According to PET-OMat-S (machine-learned potential), ordered W$_{0.5}$Mo$_{0.5}$ (space group Cmm2, no. 35) ((001) biaxial strain, ε = +3%) has an atomic volume of 16.5 Å³/atom.